Crystal & Space group & System & Theory & K magnetic moment in the lowest-energy configuration [μ_B] & Relaxation volume in the lowest-energy state [Å^3] & Nearest potassium-aluminum separation in the lowest-energy state [Å] & Nearest potassium-copper separation in the lowest-energy state [Å] \\
\hline
copper dialuminide (CuAl2) & I4/mcm & vacancy-assisted K migration, substituting for Al, as a complex with a vacant Al site & r2SCAN & 0 & 7.8 & 2.95 & 3.24 \\